Computed values

We ran r²SCAN+D3(BJ) on BiSe$_{2}$ (space group C2/m) (+1.5% (001) biaxial strain, out-of-plane dimension fixed) and found that its direction-averaged hole mass m$_{h}$ (harmonic mean) is 0.248 m₀, its strain energy is 4.121 meV atom⁻¹ and its average in-plane stress (tensile positive) is 1.594 GPa.

We ran rev-vdW-DF2 on TaNiTe5 (space group Cmcm) (remark: doubtful) and found that its density of states N(E) averaged over approximately E$_{F}$ ± 0.4 eV is 0.339 states/eV per atom.